Computed values

When AlGa$_{5}$N$_{6}$ in Cmmm ((001) biaxial strain, ε = +1%) is calculated with DFT (PBEsol), the mean atomic volume is 9.3 A^3/atom. When Mg3HgSSe3 in Amm2 is calculated with LAK, the mean atomic volume is 26.7 A^3/atom. When VNbF$_{6}$ in I4/mmm is calculated with HSE06 hybrid DFT, the mean atomic volume is 16.5 A^3/atom. We ran HSE06 hybrid DFT on RhCaN in P4/mmm and found that its mean atomic volume is 16.2 A^3/atom.